Calculations on La2PtAg (P4/mmm) with PET-OMat-S (machine-learned potential) yield a mean atomic volume of 26.4 Å^3/atom.
Calculations on HfSn2S5Se (Cm) (-1.5% uniaxial strain along [001]) with r²SCAN+D3(BJ) yield a mean atomic volume of 23.4 Å^3/atom.
Calculations on V4Se3S5 (Cm) with vdW-DF2 yield a mean atomic volume of 21.6 Å^3/atom.
Calculations on Ag2InAlTe2Se2 (P1) with hybrid DFT (HSE06) yield a mean atomic volume of 29.4 Å^3/atom.